DFT results

DFT-r2SCAN run on InAlP2 (1 1 0) surface [Pmc2_1, no. 26], 10.4-Å-thick slab finished: VBM depth below vacuum = 5.65 eV
WC run on KNaSe (0 0 1) surface [Pnma, no. 62], 8.8-Å-thick slab finished: VBM depth below vacuum = 3.33 eV